## h-BN, antisite N on the B sublattice adjacent to a substitutional Mg impurity at the B site, at the measured lattice, charge 0, spin 1/2, about C1 symmetry, nucleus: B with 3 N at 1.43 to 1.47 Å, 2.45 Å from the atom with the most spin
r²SCAN on HSE06 geometries results
CQ(¹¹B): 3.49 MHz
Voronoi spin population of the atom: 0.007 electrons

## 4H-SiC, substitutional Cr impurity at the C site, neutral defect with 2 unpaired electrons at the C k site of the 4H polytype, off-site Cr after relaxation (similar to a vacancy–interstitial pair), isotropic average
r²SCAN + T-matrix and Boltzmann transport results
remark: this method missed its lab check; leaves out scattering by the defect's spin or reorientation; rough, as it's largely extrapolated to long waves
300 K lattice thermal conductivity at a defect density of 1E21 cm-3: 64.6 W/(m·K)

## CuAu-type In0.5Ga0.5As, substitutional Zn impurity at the Ga site adjacent to a substitutional S impurity at the As site, alternating In and Ga (001) planes (real alloy largely random), charge state 0
r²SCAN results
remark: such values missed their lab check, which had only other elements; one k-point can split like atoms by about 0.3 eV
initial-state Ga 2p core-level binding energy shift relative to the pristine crystal for an atom 3.2 Å from the defect center: 0.37 eV
initial-state contribution to the In 3d XPS binding-energy shift from the pristine crystal, averaged over 2 atoms 3.3 Å from the defect centre: 0.41 eV
initial-state Ga 2p core-level binding energy shift relative to the pristine crystal for an atom 4.3 Å from the defect center: -0.10 eV
initial-state contribution to the In 3d XPS binding-energy shift from the pristine crystal, averaged over 2 atoms 5.2 Å from the defect centre: -0.07 eV
initial-state Ga 2p core-level binding energy shift relative to the pristine crystal for an atom 5.2 Å from the defect center: -0.10 eV

## anion-doped polar o-Hf0.5Zr0.5O2 with 3.12% of the anion sites occupied by N and 1.56% of the O sites vacant as charge compensation, (111) film, +2% biaxial strain, one Hf16Zr16O61N2 SQS, lowest-barrier unconstrained switching path found, 32 f.u.
HSE06 on r²SCAN+rVV10 geometries results
calculated Eg (at the transition state): 4.84 eV

## cubic BN (F-43m) with Sn on 3.12% of the B sites (2.7×10²¹ cm⁻³), periodic array of neutral dopants, at the undoped r2SCAN lattice, no spin-orbit coupling
LAK on r²SCAN geometries results
remark: the same calculation in HSE06 missed its lab check
calculated band gap change of the undoped host at the same electron concentration in a jellium background: -0.047 eV
electron optical effective mass (undoped host, same electron concentration, jellium background): 0.448 m0
bare plasma energy of the jellium-doped host at the same electron density: 2.86 eV

## pristine Ir(111), O atom (in C2CoNO3; bonded to C; O-C 1.17 Å) of reacted Co(CO)3(NO) (split into C2CoNO3 (on Ir) and CO (on Ir)), θ = 0.98 nm⁻²
PBEsol ΔSCF on r²SCAN+rVV10 geometries results
remark: not checked against measurements; other products may be lower
ΔBE(O 1s) vs. O bonded to C in Co(CO)3(NO)(g) (adsorbate-free surface work function Φ added): -3.40 eV

## the reaction WO2Cl2* + BH2* → WO2Cl* + BH2Cl* on W(110)
non-spin-polarized r²SCAN+rVV10//rev-vdW-DF2 results
remark: the same calculation in rev-vdW-DF2 missed its lab check; these minima needn't be the lowest
forward reaction barrier relative to the local minimum directly before the TS: 1.130 eV
reverse barrier from the local minimum just after the transition state: 0.055 eV

## GaInZnO4 (R3m), substitutional Nb impurity at the Ga site, modeled as ordered, charge state q = +2
PBEsol (partly with r²SCAN force constants) + T-matrix results
remark: not checked against measurements; the defect's scattering is probably a little low; a charged defect's resonance can depend on the cell's size; the real, disordered material conducts heat much less well
frequency of the lowest phonon-scattering resonance, sharp or broad, determined from scattering phase shifts: 2.9 THz